RbNb3O6(TeO3)2 (Pbcm) by r2SCAN => energy offset between the first and second valence bands 0.00 eV
calcium yttrium uranium nitride Ca<sub>3</sub>Y<sub>2</sub>UN<sub>6</sub> (No. 12) by r2SCAN => energy offset between the first and second valence bands 0.00 eV
C<sub>16</sub>H<sub>12</sub>ClFO<sub>3</sub>S (No. 2) by r²SCAN+rVV10 => energy offset between the first and second valence bands 0.02 eV
O<sub>4</sub>SbTa (No. 7) by r2SCAN => energy offset between the first and second valence bands 0.72 eV